First-principles data

Q: What does RPBE give for Ge$_{6}$PbSi$_{5}$ (P3m1) (ε_[0001] = -1%, uniaxial)?
A: The average DOS within approximately ±0.4 eV of the Fermi level is 0.103 states/eV per atom, the ΔE vs. the undeformed cell is 0.619 meV/atom and the uniaxial stress (+ tensile, − compressive) is -0.855 GPa.

Q: What does r2SCAN+rVV10 give for Nb2WMoS8 (Cm) (remark: doubtful)?
A: The average DOS within approximately ±0.4 eV of the Fermi level is 0.413 states/eV per atom.

Q: What does LAK give for CrMo$_{2}$N$_{6}$Ti$_{3}$ (P$\bar{6}$) (under biaxial strain of +1.5% in the (0001) plane)?
A: The average DOS within approximately ±0.4 eV of the Fermi level is 0.233 states/eV per atom, the spin polarisation in the vicinity of the Fermi level is 34.33 % and the max. atomic spin moment m$_{s}$ is 1.827 μB.

Q: What does PBE give for RuS$_{8}$Ta$_{4}$ (P$\bar{3}$m1)?
A: The average DOS within approximately ±0.4 eV of the Fermi level is 0.495 states/eV per atom.

Task: estimate the LAK result for W2Mo5N7 (P-6m2) (+3% biaxial strain in the (0001) plane).
Answer: average DOS within approximately ±0.4 eV of the Fermi level 0.609 states/eV per atom

Task: estimate the LDA result for klockmannite copper monoselenide (under biaxial strain of -2.4% in the (0001) plane).
Answer: average DOS within approximately ±0.4 eV of the Fermi level 0.274 states/eV per atom, ΔE vs. the undeformed cell 17.05 meV/atom and direction-averaged in-plane stress σ$_{ip}$ (positive for tension) -6.242 GPa

Task: estimate the PBEsol result for Ag$_{2}$AuCuIn$_{12}$ (Pmm2) (at 1 GPa).
Answer: average DOS within approximately ±0.4 eV of the Fermi level 0.344 states/eV per atom

Task: estimate the PBE+U result for Li$_{2}$Mn$_{3}$O$_{8}$V (R$\bar{3}$m).
Answer: average DOS within approximately ±0.4 eV of the Fermi level 0.189 states/eV per atom, spin polarisation in the vicinity of the Fermi level 100 % and max. atomic spin moment m$_{s}$ 3.435 μB

Q: What does MS2 give for HFeS2 (P-1) (at 6 GPa)?
A: The average DOS within approximately ±0.4 eV of the Fermi level is 0.281 states/eV per atom.

Task: estimate the AM05 result for HfN$_{3}$Zr$_{2}$ (P$\bar{6}$m2).
Answer: average DOS within approximately ±0.4 eV of the Fermi level 0.248 states/eV per atom

Task: estimate the optB88-vdW result for WMo2ReS8 (Cm, No. 8) (uniaxial strain ε = -4.5% along [010]).
Answer: average DOS within approximately ±0.4 eV of the Fermi level 0.203 states/eV per atom

Q: What does WC give for Cd$_{3}$Cu$_{2}$MgO$_{6}$ (P3m1)?
A: The average DOS within approximately ±0.4 eV of the Fermi level is 0.305 states/eV per atom.